Formula; Symmetry; Case; Functional; Remark; Lowest zone-center optical phonon frequency (negative if imaginary) [cm-1]
trigonal Ca1 P2 Zn2; P-3m1, No. 164; biaxially strained by -1.5% in the (10-10) plane; PBEsol; -; 90.85
orthorhombic P; Cmce, No. 64; -; PBE+D4; -; 89.67
β-LiAl; Fd-3m, No. 227; under uniaxial strain of +3% in the [001] direction, other dimensions fixed; PET-OMAD-S (machine-learned potential); -; 247.4
rhombohedral Ga5 N6 Sc1; R3, No. 146; keeping the Ga5AlN6 lattice; PBEsol; -; 132.5
epsilon-TiH2; I4/mmm; -; PET-OMat-S (machine-learned potential); -; 1065
tetragonal Ge1 Hg1 S1 Te1; P4/mmm, No. 123; -; PBEsol; -; -190.6
trigonal Cd2 S1 Se1; P3m1, No. 156; biaxially strained by -4.5% in the (0001) plane; PBE; -; 32.49
CsCl-type ScAl; -; biaxially strained by -2.4% in the (001) plane; LDA; doubtful: differences from other cells or methods may come from unequal k-meshes, smearings or other settings; 298.0
AlNbO4; Imm2; -; SevenNet-0 (machine-learned potential); -; 82.04
cubic perovskite SrTiO3; -; -; rigid-ion Morse (force field); -; 169.3
monoclinic O4 Se2 Si3; C2, No. 5; -; MACE-MPA-0 (machine-learned potential); -; 23.01
rhombohedral Al1 N2 Sc1; R-3m, No. 166; -; PBEsol; -; 217.2
orthorhombic As2 Ca2 O1 Sr2; Imm2, No. 44; -; r2SCAN; -; 70.13
tetragonal Br4 Sn1 Sr1; P4/nmm, No. 129; -; MACE-MPA-0+D3(BJ) (machine-learned potential); -; -35.03
ZrHfO4; P-4m2; -1% biaxial strain in the (001) plane; PET-MAD-S 1.6 (machine-learned potential); -; 83.98
tetragonal As1 Ta1; I4_1md, No. 109; ε_biax = +1% in the (001) plane, all other strains zero; PBE; -; 113.5